Formula  Symmetry  Method  Result
AlAs3In2  P-3m1  PET-OMAD-S (machine-learned potential)  lowest zone-center optical phonon frequency (negative if imaginary) 61.86 1/cm
Ti2IrGa3  R-3m  DFT-PBEsol  D(E) averaged from about 0.2 eV below to about 0.2 eV above E_F 0.704 states/eV per atom